First-principles data

* silicon (100)-(2×1) with a single iodine on each dimer atom, etch step F(g) → F (on its neighbour Si), with none of the surface's bonds parted (the first reaction of F• near the Si-Si dimer bond of (*Si)2(*SiI)SiI), 1.18 nm^2 surface supercell: rev-vdW-DF2//r2SCAN+rVV10 (remark: r2SCAN+rVV10 missed its lab check on barriers; a barrierless path may exist; a higher saddle may lie on the way; another bond may react more easily; includes the strain of a crowded layer; its electronic state is in doubt; semilocal DFT tends to lower or remove radicals' barriers; the etchant has already bound at the start; the path was followed in a higher electronic state; the saddle covers only part of the step; the saddle may be that of another motion) barrier height for the reverse reaction 0.33 eV
* hydroxylated (001) face of monoclinic-phase HfO2 bearing 7.6 bridging OH groups per square nanometer, Si atom (in Cl5Si2; bonded to 3 Cl and Si) of the adsorbed product of the step O-H* + Si2Cl6 → O-Si(SiCl3)Cl2* + HCl (SiCl3 = trichlorosilyl), coverage 0.95 × 10¹⁴ cm⁻²: r2SCAN+rVV10 (remark: the product may have lower forms) minimum Si–Cl bond length 2.04 Å, largest bond length d(Si–Cl) 2.15 Å, d_Si-Si 2.39 Å, height along the surface normal, measured from the adsorbate-free slab's topmost heavy atom 2.4 Å
* the first transition state in the aqueous cleavage of the Si-H bond of SiH2(SiH3)-H (a cluster model of silicon) by F⁻ with NH4⁺, 3 further explicit waters, etchant at 1 mol/L, its parts already together, associative path; at this point: Si-F forms: ωB97M-V/SMD//B3LYP-D4 Si-H Wiberg bond order (bond to the leaving group) 0.86, charge of the central Si in Knizia's intrinsic atomic orbital scheme 0.47 e, partial charge on the leaving hydrogen from intrinsic atomic orbital analysis -0.23 e, Wiberg bond index of the forming Si–F bond 0.14
* first intermediate in the aqueous cleavage of the Si-O bond of Si(NH2)2(OH)-OSiH3 (a cluster model of silicon oxynitride) by F⁻ with NH4⁺, 3 further explicit waters, etchant at 1 mol/L, its parts already together, associative path; at this point: adduct: ωB97M-V/SMD//B3LYP-D4 Si-O Wiberg bond order (bond to the leaving group) 0.57, charge of the central Si in Knizia's intrinsic atomic orbital scheme 1.79 e, partial charge on the leaving oxygen from intrinsic atomic orbital analysis -1.04 e
* Ru(cyclo[CH2CHCHCHCHCH]) on O-precovered Ru(10-15), O coverage 13.3 nm⁻², cell cross-section 1.35 nm^2: rev-vdW-DF2 (remark: this method missed its lab check on clean surfaces; an adsorbate's ring lies on the surface, and has nearly left its metal; the search may have missed a lower arrangement of the layer; it binds differently on the clean surface) ΔE_ads relative to the clean surface (positive = weaker adsorption) 1.77 eV
* amorphous In-Ga-Zn-O (In:Ga:Zn = 1:3:6), O atom (bonded to 1 Ga and 3 Zn; 3.77 Å from the defect) at interstitial H (charge +1; as a hydroxyl; nearest metals Ga at 2.4 Å, Ga at 2.5 Å, Zn at 2.8 Å, In at 3.4 Å and Zn at 3.5 Å): HSE06 on r2SCAN geometries (remark: such values missed their lab check; a learned potential made the glass) ¹⁷O NMR quadrupolar coupling parameter C_Q 2.84 MHz
* gaseous MoCp2(NH2), name: amidobis(cyclopentadienyl)molybdenum: binary-encounter-Bethe (BEB) theory on G0W0 levels//ωB97X-D3(BJ) (remark: not checked against measurements) electron-impact ionization rate constant (Maxwellian EEDF, T_e = 2 eV) 4.2e-15 m³/s, electron-impact ionization rate constant (Maxwellian EEDF, T_e = 3 eV) 1.8e-14 m³/s, electron-impact ionization rate constant (Maxwellian EEDF, T_e = 5 eV) 7.7e-14 m³/s, electron-impact ionization rate constant (Maxwellian EEDF, T_e = 10 eV) 3e-13 m³/s
* BH3 coadsorbed with acac on Mo(110) (acac preadsorbed at 2.3 nm⁻²), 1.75 nm² cell, acac: acetylacetonate: RPBE//rev-vdW-DF2 (remark: the same calculation in rev-vdW-DF2 missed its lab check on clean surfaces; the layer has a lower arrangement that the search missed; the clean surface's cell may differ in width) ΔE_ads relative to the clean surface (positive = weaker adsorption) 0.24 eV
* BeTe in F-43m, under uniaxial tension along [100], all other stress components relaxed: r²SCAN (remark: past the first instability in r2SCAN) transverse strain ε_⊥ orthogonal to [010] and the load under an applied tensile strain of 30% -3.6 %, transverse strain ε_⊥ orthogonal to [010] and the load under an applied tensile strain of 32.5% -3.6 %, transverse strain ε_⊥ orthogonal to [010] and the load under an applied tensile strain of 35% -3.5 %, transverse strain ε_⊥ orthogonal to [010] and the load under an applied tensile strain of 37.5% -3.5 %, transverse strain ε_⊥ orthogonal to [010] and the load under an applied tensile strain of 40% -3.3 %, transverse strain ε_⊥ orthogonal to [010] and the load under an applied tensile strain of 42.5% -3.2 %
* substitutional H at the Mo site 2.4 Å below the Si-terminated Mo3Si(110) surface, H sitting off-center within the vacancy, E_f of the vacancy included: BEEF-vdW on rescaled rev-vdW-DF2 geometries (remark: the same calculation in rev-vdW-DF2 missed its lab check on pure metals) substitutional formation energy of H on the Mo site relative to ½ H2(g) and bulk Mo 2.20 eV, segregation energy relative to the equivalent site 4.1 Å below the surface (negative if this site is favored) -0.12 eV
* zinc blende Ge0.5Si0.5, vanadium-for-Si substitution, ordered approximant, q = -1 defect with 2 unpaired e⁻: HSE06 (partly with r2SCAN force constants) + T-matrix (remark: not checked against measurements; leaves out scattering by the defect's spin or reorientation; from a small supercell, whose images affect the defect strongly; the real, disordered material conducts heat much less well) ν_res, lowest resonant scattering frequency of phonons, sharp or broad, from phase shifts 2.4 THz
* bixbyite In2O3, vacancy–Ga complex (V_In–Ga_In), global-minimum configuration found for each charge state: r²SCAN (remark: the supercell may bias an open shell's anisotropy; not checked against measurements) min. slope of formation energy vs. (001) biaxial tensile strain across orientational variants of the defect, charge 0 57 meV/%, largest (most positive or least negative) strain derivative of the formation energy among defect orientations, (001) biaxial tension, q = 0 79 meV/%, lowest slope of formation energy vs. tensile strain among defect orientations, uniaxial stress along [110], charge 0 -22 meV/%, maximum ∂E_form/∂ε over orientations, uniaxial tension along [110] with lateral relaxation, charge state 0 73 meV/%
* bare Rh(111), Ti atom (in I3Ti; bonded to 3 I, and to 4 Rh of the surface) of reacted TiI4 (split into I3Ti (on Rh) and I (on Rh)), coverage 1.01 per nm²: RPBE ΔSCF on r2SCAN+rVV10 geometries (remark: its lab check passed, but had no case like this; its calibration, in a metal, may not carry over; other products may be lower; less sure for a transition metal in a compound) Ti 2p3/2 core-level binding energy (CLBE, Fermi-level reference, aligned to one measured peak) 454.37 eV
* trimethylsilylated α-cristobalite SiO2(101) (2.4 OSiMe3/nm², 2.4 OH/nm²), one impact of a neutral 25 eV Ar atom, normal incidence, aimed 0.1 Å from the highest Si atom, on a line passing 0.87 Å from H 2.2 Å above the top and 1.28 Å from C 1.2 Å above the top, slab at 0 K: r2SCAN molecular dynamics (remark: one trajectory, not a mean) Ar projectile depth at deepest penetration (from the topmost host atom, positive downward) -1.31 Å, minimum projectile–C distance along the trajectory 2.14 Å, minimum projectile–H distance along the trajectory 1.52 Å, minimum projectile–O distance along the trajectory 3.15 Å, minimum projectile–Si distance along the trajectory 1.64 Å
* dicobalt hexacarbonyl tert-butylacetylene adsorbed on clean Ta(110), molecularly adsorbed at 0.81 per nm²: r2SCAN+rVV10 (remark: partly dissociated, with a bond stretched by over 18%; at best metastable, as a reacted form is lower in r2SCAN+rVV10) Q_Bader(adsorbate), net -6.77 e, work function change upon adsorption -0.37 eV
* β-Si3N4 in P63/m, interstitial Ta, net spin 0 μB at charge -1 and 1 μB at charge -2, in a metastable form at charge -1: r2SCAN + one-dimensional multiphonon theory with HSE06 coupling (remark: one charge is never the lowest (negative U); a lower electronic state was found; the same atoms are lower as another defect; other routes probably dominate; depends on where the coupling is taken; such values missed their lab check badly, and real capture can be far faster) direct nonradiative multiphonon electron capture cross section at room temperature, initial charge state -1 3.4e-21 cm²
* lead-doped Si3Ge (P-4m2) with [Pb_Ge] = 1.5×10²¹ cm⁻³ (12.5% of that sublattice), atomically ordered alloy, neutral dopants on a regular lattice, r2SCAN cell of the dopant-free crystal, SOC off: TASK on r2SCAN geometries (remark: not checked against measurements) conduction electron group velocity as a fraction of the undoped band's at the filling level for one electron per dopant atom, corrected for folding by the dopant superlattice 1.02, Bloch character of the unfolded conduction band at the filling level for one electron per dopant atom 96 %, Pb-projected weight of the conduction band at the E_F expected for one electron per dopant 6.1 %, percentage contribution of the replaced atom to the undoped conduction band, at the level it would fill to if each dopant gave one electron 4.5 %
* amorphous In-Ga oxide (In:Ga = 1:2), O atom (bonded to 1 In and 2 Ga; 3.34 Å from the defect) at an O vacancy holding two H (charge +2; as one H on metal and a hydroxyl; the missing O was bonded to 3 Ga; nearest metals Ga at 1.8 Å, Ga at 2.3 Å, Ga at 2.7 Å, Ga at 3.0 Å and Ga at 3.0 Å): LAK on r2SCAN geometries (remark: such values missed their lab check; a learned potential made the glass) ¹⁷O NMR quadrupolar coupling parameter C_Q 4.83 MHz
* V_O near the SiO2/GaN(1-100) interface, d = 4.5 Å from interface 1 into a-SiO2, local coordination 2 × Si: HSE06 (remark: one site in one model; a metastable level; not converged with the cell's size; this method missed its lab check; includes rebonding) configuration coordinate displacement ΔQ for the +2/+1 transition 13.2 amu^½ Å
* cubic InP in F-43m, Se–P complex (Se_P–P_In), global-minimum configuration found for each charge state: r²SCAN (remark: the pair may not be bound) relaxation volume ΔV_rel of the +2 charge state, Fermi energy at the valence band edge 0.7 Å³, relaxation volume at charge +2, Fermi level at the bottom of the conduction band 28.1 Å³, formation energy shift per percent of tensile biaxial (001) strain, q = +2, at E_F = E_V -3 meV/%, strain derivative of the defect formation energy for uniaxial stress along [110] (tensile strain positive), charge state +2, E_F at the VBM, minimum over defect orientations -38 meV/%, strain coefficient of the formation energy (tension positive) for uniaxial loading along [110] with free lateral relaxation, most positive over orientations, charge +2, Fermi level at E_V 36 meV/%
* ordered Mg0.5Zn0.5O in Pmc2_1, Bi-for-Zn substitution, alloy with ordered site occupancies: r²SCAN d_NN(Bi–O) at q = +3 2.03 Å, Bi displacement from the ideal lattice site, charge state +3 0.27 Å, d_NN(Bi–O) at q = +2 2.12 Å, Bi displacement from the ideal lattice site, charge state +2 0.08 Å
* amorphous In-Zn mixed oxide with a molar In-to-Zn ratio of 5:1, In atom (neighbours O at 2.14, 2.15, 2.20, 2.33 and 2.41 Å; H at 1.77 Å; nearest metal Zn at 3.06 Å; 1.77 Å from the defect) at interstitial H (charge -1; as H on metal; nearest metals In at 1.8 Å, In at 1.9 Å, In at 3.0 Å, In at 3.5 Å and Zn at 3.6 Å): LAK on r2SCAN geometries (remark: such values missed their lab check, which had only other elements; a learned potential made the glass; usually not the lowest form at this charge; the sign means little, as η is near 1) C_Q(¹¹⁵In) -210 MHz, electric field gradient asymmetry parameter 0.97
* gaseous InCl(NH2), name: amidochloroindium: binary-encounter-Bethe (BEB) theory on G0W0 levels//ωB97X-D3(BJ) (remark: not checked against measurements) peak position of the electron-impact ionization cross section 72 eV
* lone Ta adatom on 1.5% biaxially compressed Cu(111): transition-state theory on PBEsol with r2SCAN+rVV10's prefactor (remark: not checked against measurements; only a scale, as the barrier is under 3 kT) single-path hopping rate in the most favorable direction at 25 °C 2.3e+11 s⁻¹, single-path hopping rate in the most favorable direction at 100 °C 3.4e+11 s⁻¹, single-path hopping rate in the most favorable direction at 250 °C 5.3e+11 s⁻¹, single-path hopping rate in the most favorable direction at 400 °C 6.8e+11 s⁻¹